Q: What does PBEsol give for the (100) surface plane of Pd6SnTe2 in #107 (8.0 Å slab)?
A: The surface energy is 1.07 J/m^2.